{"compound": "SnPt2Se6", "space_group": "C2/m", "method": "HSE06 hybrid DFT", "theoretical band gap Eg [eV]": 1.02}
{"compound": "Ta7 V1", "space_group": "R-3m", "method": "SevenNet-l3i5 (machine-learned potential)", "incompressibility [GPa]": 197}
{"compound": "In4 S4 Se1", "space_group": "C2/m", "method": "PET-MAD-S 1.6 (machine-learned potential)", "volume per atom [Å3/atom]": 23.5}
{"compound": "As2 Au1 Pt1", "space_group": "P-3m1", "method": "DFT-LDA", "volume per atom [Å3/atom]": 18.8}